First-principles data

Calculations on SrLaAuIn (F-43m, No. 216) with DFT-r2SCAN yield a single-crystal elastic constant C11 of 59.1 GPa, a single-crystal elastic constant C12 of 42.7 GPa and a single-crystal elastic constant C44 of 23.5 GPa.
With DFT-r2SCAN, we obtain for Sr3Si2B6O16 (P-1, No. 2) a single-crystal elastic constant C45 of -14.9 GPa, a single-crystal elastic constant C46 of 7.1 GPa and a single-crystal elastic constant C56 of 4.4 GPa.
With DFT-r2SCAN, we obtain for Nb3Mo5 (Im-3m, No. 229) a single-crystal elastic constant C11 of 431 GPa, a single-crystal elastic constant C12 of 142 GPa and a single-crystal elastic constant C44 of 73.6 GPa.
Calculations on Sc6AlAs2 (P-62m, No. 189) with DFT-r2SCAN yield a single-crystal elastic constant C11 of 148 GPa, a single-crystal elastic constant C12 of 55.4 GPa, a single-crystal elastic constant C13 of 47.8 GPa, a single-crystal elastic constant C33 of 125 GPa and a single-crystal elastic constant C44 of 54.0 GPa.